According to r2SCAN+rVV10, the reaction O-H* + Ta(NtBu)(NMe2)3 → O-Ta(NtBu)(NMe2)2* + HNMe2 (first ligand exchange) on α-cristobalite SiO2(101) with 4.9 single silanols per nm² (1.63 nm² cell) has a highest occupied level of the slab (before the step, relative to vacuum) of -8.31 eV, a lowest unoccupied level of the slab (before the step, relative to vacuum) of -1.60 eV and a change in the cell's outward dipole (at the transition state, from the surface before the step) of 0.75 e Å.
At the r2SCAN+rVV10 level, the etch step (*N)2SiF2 + H(g) → (*N)SiF2• + *NH (H• breaking the Si-N back bond, from the N side; once the site has reacted with 1 HF) on amorphous Si3N4 with 4.3 F and 4.3 NH per nm² (at a site with one Si that starts bonded to F at 1.58, F at 1.58, N at 1.72 and N at 1.74 Å, whose 1.74 Å bond breaks, 1.16 nm² cell) (remark: one patch of a glass that a learned potential made; one site of one small amorphous model; the surface is metastable, as it has a lower form) shows a highest occupied level of the slab (before the step, relative to vacuum) of -6.28 eV and a lowest unoccupied level of the slab (before the step, relative to vacuum) of -2.10 eV.